Calculated properties

Task: estimate the MACE-MPA-0 (machine-learned potential) result for MnFe₅Ni₆ [P4/mmm].
Answer: energy of formation 0.0 eV per atom

Task: estimate the rigid-ion Morse (force field) result for ordered Sn₀.₂₅Si₀.₇₅O₂ [Cmmm] (+1% biaxial strain in the (001) plane).
Answer: volume 9 Å³ per atom

Task: estimate the HSE06@PBE result for cesium strontium trifluoride [Pm3̄m].
Answer: computed band gap 8.3 eV

Q: What does PBE give for Sb₄Bi₃Br₃ [C2/m]?
A: The volume is 35 Å³ per atom.